Calculated properties

crystal, symmetry, case, functional, result
delafossite CuLaO2, "R-3m, no. 166", "point defect Mo_La, on 1 of 13 sublattice sites", DD-r2SCANH, calculated HOMO-LUMO energy gap ΔE_HL 3.049 eV; total magnetization of the cell 3 μ_B
ordered LiMg0.5Cd0.5Bi, "P-4m2, no. 115", "point defect Li_i^0, calculated in a cell of 24 atoms", HSE06, calculated HOMO-LUMO energy gap ΔE_HL 0.000 eV